Calculations on a lone copper adatom at an A step on Cu(111) whose edge has germanium in every second site with transition-state theory on r2SCAN+rVV10 (remark: this method missed its lab check on barriers; the added element's arrangement is assumed) yield a single-path hop rate of a step-attached adatom along the step foot at 25 °C of 4.5e+06 s⁻¹, a single-path hop rate of a step-attached adatom along the step foot at 100 °C of 7.1e+07 s⁻¹, a single-path hop rate of a step-attached adatom along the step foot at 250 °C of 1.6e+09 s⁻¹ and a single-path hop rate of a step-attached adatom along the step foot at 400 °C of 9.2e+09 s⁻¹.